Calculated properties

We ran GGA-PBE on a selenium-for-chlorine substitution in tetragonal PtK2Cl4 (space group P4/mmm) (1-in-16 replacement) and found that its total magnetic moment per cell is 1 μB and its maximum local spin moment is 0.269 μB.

When the (100) surface of Mg3Zn2O5 (space group C2/m) (17.3 Å film) is calculated with MACE-MPA-0 (machine-learned potential), the specific surface energy is 2.06 J m-2.